Simulation summary

PBEsol on HSE06 geometries predicts that a substitutional Mn impurity at the Ga site adjacent to a Ga vacancy in gallium(III) nitride (charge -2, spin 3/2, about Cs symmetry, nucleus: Mn with 4 N at 1.72 to 1.99 Å, part of the defect and with the most spin) (remark: not checked against measurements; may be spin-contaminated) has a ⁵⁵Mn quadrupole coupling constant CQ of 56.4 MHz.